[r²SCAN+rVV10] C14H14CuN4O8 (P-1), (100) surface, ending in H (out of OH) over half a plane of H, half a plane of C, C, half a plane of H, half a plane of H, N, N, half a plane of C, C, C, half a plane of H, H, O (out of OH) and CO: γ_surf = 0.33 J/m2
[r2SCAN] orthorhombic indium gallium zinc oxide (Cmcm), neutral O vacancy, 8f site at (0, 0.24, 0.51), O-rich conditions: E_f = 4.17 eV
[HSE06] BaAl2Si2O8 (P-3), (10-10) surface, ending in half a plane of BaO2 over AlSiO, from the bulk band edges: E_vac − E_CBM = 2.13 eV
[r²SCAN+rVV10 with HSE06 band edges] monoclinic Se2S (C2), P replacing S, optimal growth conditions for forming the defect: defect formation energy E^f for a mid-gap Fermi level = 1.25 eV